Simulation summary

Compound & System & Functional & Remark & ΔE‡_elec(gas) contribution to ΔG‡ (25 °C) [kJ mol⁻¹] & Continuum solvation component of the Gibbs free energy barrier at 25 °C [kJ mol⁻¹] & ΔZPVE term in ΔG‡ (25 °C) [kJ mol⁻¹] & Thermal contribution to the activation enthalpy (excluding zero-point energy) at 25 °C [kJ mol⁻¹] & Entropic contribution (−TΔS‡) to the Gibbs free energy of activation at 25 °C [kJ mol⁻¹] \\
\hline
HF$_2$⁻ attack on SiH(OSiH$_3$)$_2$–OSiH$_3$ (molecular model of HSQ) in water with cleavage of the Si–O bond & 3 further explicit waters, etchant at 1 mol/L, associative path & ωB97M-V/SMD//B3LYP-D4 & this method missed its lab check & -49.5 & 33.4 & 6.3 & -3.2 & 64.5 \\
the aqueous cleavage of the Si-H bond of Si-H at a corner of a ten-atom cage cut from silicon and capped with H, as on a (111) face (a cluster model of silicon) by OH⁻ with N(CH3)4⁺ & 3 further explicit waters, etchant at 1 mol/L, its parts already together, associative path & ωB97M-V/SMD//B3LYP-D4 & this method missed its lab check & -30.5 & 39.4 & 2.6 & -0.1 & 58.8 \\
reaction in water of the HF$_2$⁻ anion with the silicon nitride model compound Si(NH$_2$)$_2$(OH)-NHSiH$_3$ to break the Si–N bond & 2 further explicit waters, etchant at 1 mol/L, associative path & ωB97M-V/SMD//B3LYP-D4 & this method missed its lab check; probably overstates the barrier, as another protonated group would leave first; ωB97M-V's Si-N barriers are far below those from measured etch rates & 45.1 & 31.5 & -9.5 & -0.9 & 4.2 \\
the aqueous cleavage of the Si-F bond of Si(OH)3-F by OH⁻ & 2 further explicit waters, etchant at 1 mol/L, associative path & ωB97M-V/SMD//B3LYP-D4 & this method missed its lab check & 31.0 & 13.1 & -1.6 & -5.5 & 13.0 \\
aqueous cleavage of the Si-O bond of SiF-O at a bridgehead of the cage Si(OSiH2O)3SiH (a cluster model of SiO2) by H3PO4 & 3 further explicit waters, etchant at 1 mol/L, associative path & ωB97M-V/SMD//B3LYP-D4 & this method missed its lab check & -60.6 & 51.4 & 4.0 & -5.4 & 71.9 \\
Si-C bond-breaking step in wet etching of low-k SiCOH (modeled by the Si(OSiH$_3$)(OH)$_2$-CH$_3$ cluster) by aqueous NH$_2$O⁻ & 3 further explicit waters, etchant at 1 mol/L, associative path & ωB97M-V/SMD//B3LYP-D4 & this method missed its lab check; B3LYP-D4 and ωB97M-V disagree, so the saddle may be misplaced & 149.6 & 8.4 & -13.9 & 0.3 & 2.5 \\
Si–C bond cleavage in the SiC or SiCO cluster model Si(OH)F$_2$-CH$_2$SiH$_3$ by NH$_2$O⁻ in aqueous solution & 3 further explicit waters, etchant at 1 mol/L, associative path & ωB97M-V/SMD//B3LYP-D4 & this method missed its lab check & 129.6 & -0.7 & -13.1 & -1.0 & 3.6 \\
the aqueous cleavage of the Si-Si bond of SiH2(SiH3)-SiH3 (a cluster model of silicon) by OH⁻ & 4 further explicit waters, etchant at 1 mol/L, associative path & ωB97M-V/SMD//B3LYP-D4 & this method missed its lab check & -38.4 & 24.7 & 9.9 & 0.6 & 51.3 \\